Simulation summary

amorphous GeS2, one Ar atom, at one cell's bottleneck, centred 2.48 Å from the nearest atom of the undisturbed glass, closest contact Ar to S 3.02 Å; PBE0-D3(BJ) on r2SCAN+rVV10 geometries (remark: not checked against measurements; a learned potential made the glass; the top is approximate, as no saddle converged); barrier to permeation (highest point of the easiest path through the glass, relative to the free gas): 0.67 eV; barrier to diffusion (highest point of the easiest path through the glass, relative to the lowest site): 0.80 eV
borophosphosilicate glass (Si28B6P4O75, B:P:Si = 3:2:14), one CO molecule, at one cell's bottleneck, in a ring of 7 Si, 2 B and 9 O atoms, centred 2.34 Å from the nearest atom of the undisturbed glass, closest contact C to O 2.61 Å; PBE0-D3(BJ) on r2SCAN+rVV10 geometries (remark: not checked against measurements; the glass is a bond-switching model); barrier to permeation (highest point of the easiest path through the glass, relative to the free gas): 0.51 eV; barrier to diffusion (highest point of the easiest path through the glass, relative to the lowest site): 0.78 eV
a-SiO2 with a low mass density, one triplet O2 molecule; rev-vdW-DF2 on r2SCAN+rVV10 geometries (remark: not checked against measurements; the glass is a bond-switching model; the search can miss sites where the gas takes an electron or reacts; in some cells the top is approximate, as no saddle converged, or what the saddle joins is unconfirmed); barrier to permeation (highest point of the easiest path through the glass, relative to the free gas, median over 5 cells): -0.13 eV; barrier to diffusion (highest point of the easiest path through the glass, relative to the lowest site, median over 5 cells): 0.12 eV
fluorosilicate glass (SiOF) with 7 atomic percent fluorine (model composition Si36F8O68), one Ar atom, at one cell's bottleneck, in a ring of 8 Si and 8 O atoms, centred 2.44 Å from the nearest atom of the undisturbed glass, closest contact Ar to O 2.76 Å; r2SCAN on r2SCAN+rVV10 geometries (remark: not checked against measurements; the glass is a bond-switching model); barrier to permeation (highest point of the easiest path through the glass, relative to the free gas): 0.67 eV; barrier to diffusion (highest point of the easiest path through the glass, relative to the lowest site): 0.76 eV